Computed values

Compound & Space group & Case & Method & Remark & Result \\
\hline
atomic H adsorbed on Al-terminated θ-CuAl2(001) precovered with 10.9 N per nm² & - & 1.46 nm² cell & rev-vdW-DF2 & the surface itself rearranges; may include a further rebuilding of the surface & shortest bond from adsorbate H to surface Al 1.78 Å; shortest bond from adsorbate H to surface Cu 1.78 Å \\
H-covered InP(001)-2×2 & - & neutral Mg atom on In's site, one H on each dimer, 1.39 nm² cell & r2SCAN+rVV10 & a carrier lies partly on the slab's underside & mean length of the Mg atom's bonds to the host (in the second atomic layer) 2.59 Å; mean length of the Mg atom's bonds to the host (in the fourth atomic layer) 2.57 Å; mean length of the Mg atom's bonds to the host (in the sixth atomic layer) 2.52 Å; mean length of the Mg atom's bonds to the host (in the eighth atomic layer) 2.53 Å; mean length of the Mg atom's bonds to the host (in the tenth atomic layer) 2.52 Å \\
the reaction Al(dmap)(CH3)* → Al(dmap)* + CH3* on Cu(111) & - & dmap: 1-dimethylamino-2-propoxide & optB88-vdW//rev-vdW-DF2 & the same calculation in rev-vdW-DF2 missed its lab check & activation barrier from the adsorbed reactant 0.79 eV \\
near-interfacial V_O in an amorphous HfO2/In3GaZn2O8 bilayer, both layers amorphous & - & 2.1 Å into the amorphous HfO2 from interface 2, at a site bonded to 4 Hf & HISS & one site in one model; shallow levels aren't counted; a lower structure may be missing & stable charge across the gap of amorphous In3GaZn2O8 2 e \\
chlorine substituting for oxygen in amorphous InGaZnO4 with a low density of 5.24 g/cm³ & - & mean over sites, Fermi level at the conduction band minimum, against ½Cl2 and ½O2 & HSE06 & a learned potential made the glass; not checked against measurements; some of its traps are shallow in r2SCAN, and may ionise in a larger cell & formation energy (charge -1) 2.50 eV \\
bare copper(111) versus amorphous SiO2, OH coverage 4.1 nm⁻² & - & initial uptake of bis(cyclopentadienyl)cobalt after the inhibitor acetylacetone (enol) (100 Pa; a full layer wherever it stays), precursor at 10 Pa & transition-state theory on r2SCAN+rVV10 (no better than guessing on published processes) & this method missed its lab check on sticking probabilities; first steps on ideal surfaces, not a film's selectivity; one patch of a glass that a learned potential made; the slab has a lower form; this approach missed its lab check on selectivity; uptake on Cu(111) is rough & log10 of the uptake rate on Cu(111) over that on SiO2 (150 °C) -6.2 \\
3C-SiC:P (F-43m, 1.56% of Si sites, [P] = 7.6×10²⁰ cm⁻³) & - & periodic array of neutral dopants, at the undoped r2SCAN lattice, no spin-orbit coupling & TASK on r2SCAN geometries & not checked against measurements & shift of the valence band edge on doping (aligned at the host's cores) -0.023 eV; spectral weight kept by the valence band edge 98 %; share of the valence band edge on P 0.3 %; shift of the conduction band edge on doping (aligned at the host's cores) -0.054 eV; spectral weight kept by the conduction band edge 99 %; share of the conduction band edge on P 2.5 % \\
RuAl & Pm-3m & isolated 0.21 nm thick (110) slab, 1 atomic layer, 300 K, current along [001] & RPBE on rescaled r2SCAN geometries & not checked against measurements & ballistic conductance per width (Fermi level shifted by -0.2 eV) 4.09 G₀/nm; ballistic conductance per width (Fermi level shifted by -0.1 eV) 3.68 G₀/nm; ballistic conductance per width (Fermi level shifted by +0.1 eV) 3.43 G₀/nm; ballistic conductance per width (Fermi level shifted by +0.2 eV) 3.24 G₀/nm \\
iridium interstitial in amorphous Ni55W45 & - & relaxed from the largest voids, mean over sites & r2SCAN & a learned potential made the glass & Bader charge of Ir (at the easiest hop's saddle) -0.96 e; Bader volume of Ir (at the easiest hop's saddle) 17.7 Å³; magnetic moment of Ir (at the easiest hop's saddle) 0.0 μB; distance from Ir to its nearest atom (at the easiest hop's saddle) 2.32 Å \\
polar orthorhombic (Pca21) Hf0.5Zr0.5O2 with Sr on 3.12% of the cation sites and compensating vacancies on 1.56% of the O sites & - & (001) film at -3% biaxial strain, one quasi-random Zr16Hf15SrO63 cell & r2SCAN+rVV10 & - & density 8.371 g/cm³; effective polar phonon frequency 327 cm-1 \\
P segregant at the N-terminated Ru(0001)/TiN(111) coincidence interface & - & most stable site, one solute atom per 1.01 nm², matched at 16:13 surface cells, rotated by 13.9°, TiN strained by 0.3% and 0.3% & r2SCAN & an idealized interface, with no sites tried inside the TiN & shortest P-Ru distance from the solute 2.26 Å; shortest P-N distance from the solute 2.85 Å; Bader charge of the P solute -0.10 e; Voronoi volume of the P solute 13.1 Å³ \\
H2S adsorbed on bare α-Al2O3(0001) & - & coverage 0.73 per nm², reacted: split into SH (on Al) and H (on O), 1 S-H bond opened & RPBE-D3//r2SCAN+rVV10 & not checked against measurements; other products may be lower & reactive adsorption energy from the gas (negative if exothermic) -1.56 eV \\
β-Mo2N(001) surface reaction Mo(NH2)Br2(ad) + H(ad) → Mo(NH2)Br(ad) + HBr(ad) (Mo/N termination) & - & - & rev-vdW-DF2 & this method missed its lab check; close to its periodic image, so may depend on the cell's size; no saddle, and the path may rise further & energy of the proposed path's top above the separately adsorbed reactants 2.31 eV \\
gas-phase dissociative electron attachment e⁻ + IrCp(CO)(SMe2) → Ir(CO)(SMe2)⁻ + Cp & - & - & ωB97M-V//ωB97X-D3(BJ) & not checked against measurements & thermochemical threshold energy at 0 K 3.08 eV \\
interstitial B segregated to the Al3Sc(111)/WC-structured TaN(0001) interface with N termination of the TaN & - & one solute atom per 0.87 nm², matched at 1:4 surface cells, rotated by 0°, TaN strained by -1.6% and -1.6% & r2SCAN & this method missed its lab check; an idealized interface, with no sites tried inside the TaN; the conductor would break within itself first; the fracture surfaces are metastable & Rice-Wang change in the work of separation per solute atom (negative if embrittling) (solute on the Al3Sc fracture surface) -1.24 eV; change in the work of separation per area (solute on the Al3Sc fracture surface) -0.23 J/m² \\
the aqueous equilibrium [Ni(C4H5O6)(H2O)4]⁺ + H2O ⇌ [Ni(C4H4O6)(H2O)5] + H⁺ & - & ligand, in any protonation state: L-tartrate & r2SCAN-D4/SMD//B3LYP-D4 with 12 explicit outer waters & the same calculation in ωB97M-V/SMD missed its lab check; the method's mean absolute error on like measurements is 2.6 log units & pKa at 25 °C 1.9 \\
alpha-quartz SiO2 & - & N interstitial defect, charge 0, spin 1/2, about C1 symmetry, nucleus: O with 1 N at 1.31 Å, part of the defect and with the most spin & PBEsol on HSE06 geometries & - & isotropic ¹⁷O hyperfine coupling a -18.9 MHz; axial ¹⁷O hyperfine coupling b (A∥ = a + 2b) -89.6 MHz; quadrupole coupling eQVzz/h of ¹⁷O 14.2 MHz; net spin on the atom (in its Voronoi cell) 0.532 electrons \\
LuAl & Pbcm & r2SCAN structure, axes c < a < b & r2SCAN + spin-orbit coupling + Boltzmann transport with a constant relaxation time & the same calculation in r2SCAN missed its lab check on Hall coefficients for a constant mean free path; the mean Hall coefficient's sign depends on the scattering that is assumed & ordinary weak-field Hall coefficient at 295 K (negative if electron-like) (field along a) 3.22 ×10⁻¹⁰ m³/C; ordinary weak-field Hall coefficient at 295 K (negative if electron-like) (field along b) -0.258 ×10⁻¹⁰ m³/C; ordinary weak-field Hall coefficient at 295 K (negative if electron-like) (field along c) 1.69 ×10⁻¹⁰ m³/C; ordinary weak-field Hall coefficient at 295 K (negative if electron-like) (averaged over directions) 1.55 ×10⁻¹⁰ m³/C \\
a-In–Ga–Zn–O with cation ratio In:Ga:Zn = 3:1:1 & - & Ga atom (bonded to 4 O; 3.43 Å from the defect) at an O vacancy (charge 0; the missing O was bonded to 2 In and 1 Zn; nearest metals In at 2.0 Å, Zn at 2.1 Å, In at 2.6 Å, In at 2.7 Å and Ga at 3.4 Å) & HSE06 on r2SCAN geometries & such values missed their lab check; a learned potential made the glass; it may ionize in a larger cell & quadrupole coupling C_Q of ⁷¹Ga 25.6 MHz \\
B2 PdAl & - & r2SCAN structure & LAK + Boltzmann transport with a constant mean free path & the same calculation in r2SCAN missed its lab check & apparent carrier density from the size of the mean Hall coefficient at 295 K 9.28 ×10²² cm⁻³; Hall mobility at 295 K per nm of mean free path 0.828 cm²/(V s) \\
reaction AlH2Cl(g) + e⁻ → AlHCl⁺(g) + H(g) + 2e⁻ & - & - & CCSD(T)//ωB97X-D3(BJ) & not checked against measurements & thermochemical threshold energy at 0 K 10.99 eV \\
gaseous RuO2 & - & name: ruthenium dioxide & ωB97X-D3(BJ) & - & harmonic wavenumber (mode 1 of 3 in ascending order) 219 cm-1; harmonic wavenumber (mode 2 of 3 in ascending order) 1005 cm-1; harmonic wavenumber (mode 3 of 3 in ascending order) 1078 cm-1 \\
clean NiAl(110) & - & Al atom (bonded to 2 C and Cl, and to Ni of the surface) of intact adsorbed AlMe2Cl, coverage 1.08 per nm² & PBEsol ΔSCF on r2SCAN+rVV10 geometries & its lab check passed, but had no case like this; its calibration, in a metal, may not carry over & core-level Al 2p3/2 binding energy (from the Fermi level, calibrated to one measured line) 72.49 eV \\
L1_2 Al3Sc(111)/B/L1_2 Al3Sc(111) junction with 8.1 B atoms/nm² & - & listed from the bottom up, close-packed rows parallel, the two leads aligned & r2SCAN & an idealized interface; a lower structure may exist & net Bader charge per area of the B -15.5 e/nm² \\
Cu2O(100) with 5.6 bridging OH/nm² (model of native copper oxide) & - & reaction C4H9S* + H2O → BuSH + OH* at a full inhibitor layer of butanethiol (bound by BuSH + OH* → C4H9S* + H2O; 5.6 per nm²), 1.43 nm² cell, gas at 10 Pa & transition-state theory on r2SCAN+rVV10 & this method missed its lab check on layers' densities and losses & Arrhenius activation energy of the reaction from the adsorbed state (250 °C) 1.75 eV; log10 of the prefactor of the reaction from the adsorbed state in s⁻¹ (250 °C) 9.7; log10 of the rate constant of the reaction from the adsorbed state in s⁻¹ (250 °C) -7.2; log10 of the reaction probability per collision (250 °C) -19.9 \\
4H-SiC & P63mc & Cl on C's site, 4H polytype, charge -1, on the C site with 4 Si at 1.88 to 1.90 Å, atom: Si with 3 C at 1.85 Å and 3 Si at 2.48 Å, 2.6 Å from the defect & HSE06 ΔSCF on r2SCAN geometries & such values missed their lab check; the frozen core may make Si's shifts 10 to 20% too large & core-level Si 2p binding-energy shift (relative to the same site in the perfect crystal) -1.49 eV; core-level Si 2p binding-energy shift (relative to the mean over Si's sites in the perfect crystal) -1.47 eV \\
hydrogen interstitial (H_i) in a-In-Ga-Zn-O with In:Ga:Zn = 1:3:6 & - & charge +1, as a hydroxyl whose O is bonded to Ga at 1.89 Å, Zn at 2.06 Å, with the next O 2.64 Å from H & r2SCAN & a learned potential made the glass; this method's wavenumbers just missed their lab check & harmonic O-H stretch wavenumber 3762 cm-1; O-H bond length 0.965 Å; Bader charge of H 0.57 e \\
SiHCl3 adsorbed on bare monoclinic ZrO2(-111) & - & coverage 0.75 per nm², reacted: split into SiHCl2 (on O and Zr) and Cl (on Zr), 1 Si-Cl bond opened & rev-vdW-DF2//r2SCAN+rVV10 & not checked against measurements; other products may be lower & reactive adsorption energy from the gas (negative if exothermic) -2.49 eV \\
an N vacancy near the interface of Si2N2O on Si(001) & - & 0.4 Å into the amorphous Si2N2O from interface 1, total charge +1, reaction: among the atoms of the N vacancy + H2, a step that breaks Si-Si and H-H and forms Si-H, Si-H and Si-H & HISS & one path at one site in one model; a more direct path may be much lower; the H2 is bound to the site; not checked against measurements & forward barrier 0.07 eV; reverse barrier 2.09 eV \\
gaseous SnH3(OiPr) & - & name: trihydrido(isopropoxo)tin & B2GP-PLYP-D3(BJ)//ωB97X-D3(BJ) & not checked against measurements & vertical ionization energy 9.62 eV; adiabatic ionization energy 8.98 eV; adiabatic electron affinity -0.04 eV; anion vertical detachment energy 1.59 eV \\
hydrogenated silicon nitride glass (SiN:H, H atomic fraction 20%) represented by Si44N62H26 & - & reaction Si-N + H2 → Si-H + H-N of one molecule with one Si-N bond, at one 1.71 Å bond picked as typical, with the attacked Si bonded to 4 N, and the leaving N to 3 Si at angles of 117° and 126° to the bond, in the product & r2SCAN+rVV10 & the glass is a bond-switching model; the attacked bond doesn't fully break & Bader charge of the attacked Si 3.04 e; Bader charge of the leaving N -2.05 e; Bader charge of the molecule's attacking H -0.69 e; Bader charge of the transferred H 0.45 e \\
a-In–Ga–Zn–O with cation ratio In:Ga:Zn = 4:2:3 & - & O atom (bonded to 2 In and 2 Zn; 3.14 Å from the defect) at an O vacancy holding one H (charge +1; as H on metal; the missing O was bonded to 3 In and 1 Zn; nearest metals In at 1.9 Å, Zn at 2.0 Å, In at 2.5 Å, In at 3.1 Å and Zn at 3.5 Å) & r2SCAN & not checked against measurements; a learned potential made the glass; without the cell's charged background, about 0.2 eV higher per unit of positive charge; with the core hole its sign may differ & initial-state O 1s binding-energy shift (relative to its element's mean in the defect-free film) 0.24 eV; initial-state O 1s binding-energy shift (relative to the same atom without the defect) 0.02 eV \\